r²SCAN predicts that Y₃AsP₂ in P-3m1, trigonal has a plasma frequency of 1.72 eV, a r.m.s. Fermi speed of 5.85 ×10⁵ m/s, a ρ0λ product of 98.7 ×10⁻¹⁶ Ω m², a smallest principal plasma frequency of 1.71 eV, a maximum Drude plasma frequency of 1.73 eV and a figure of merit ρλ along the optimal transport axis of 98.1 ×10⁻¹⁶ Ω m².